Ta4Nb4Cr12CoNi3 in C2/m was studied in r2SCAN (remark: doubtful: the cells may be in different spin or electronic states, so their differences needn't come from the stated change), where its volume equals 13.4 Å³/atom.
CuSc2Y in Cmcm was studied in r2SCAN, where its volume equals 23.2 Å³/atom.
Within r2SCAN, Sr3PbGe2Se8 in C2 is found to have a volume of 29.2 Å³/atom.
Within r2SCAN, Ba5Se4Te in I4/m is found to have a volume of 38.1 Å³/atom.